Within B3PW91, Al4Te2SeS (space group P3m1) (-1.5% biaxial strain in the (0001) plane) is found to have a theoretical minimum direct band gap of 2.536 eV.

titanium silicide (TiSi) (space group Cmmm) (-1% uniaxial strain along [100]) was studied in GGA-PBE, where its minimum optical phonon frequency ω_min at the Γ point (imaginary modes negative) equals 120.7 cm⁻¹.